DFT results

| Crystal | Symmetry | Case | Theory | Remark | Defect magnetic moment μ in the q = +2 state [Bohr magnetons] |
|---|---|---|---|---|---|
| monoclinic HfO2 | P21/c | Mg on Hf's site next to Sc on Hf's site | HSE06 | the host may rearrange around Mg_Hf–Sc_Hf(+2); another spin is within 0.1 eV | 1 |